First-principles data

| formula | functional | unrelaxed work of adhesion [J m⁻²] | monolayer–substrate separation [angstrom] | work function Φ of the contact [eV] | vacuum level change (sheet-covered minus bare surface) [eV] |
|---|---|---|---|---|---|
| PdBi2/monolayer h-BN contact | r2SCAN+rVV10 | 0.283 | 3.702 | 3.823 | -0.334 |
| Cu(111)/monolayer Bi2Te3 contact | r2SCAN+rVV10 | 1.144 | 2.292 | 4.942 | -0.629 |
| monolayer arsenene on Os(0001) | r2SCAN+rVV10 | 1.993 | 2.319 | 5.466 | -0.842 |
| ZrSiTe/monolayer MoSSe (S side down) contact | r2SCAN+rVV10 | 0.295 | 3.461 | 4.911 | -0.584 |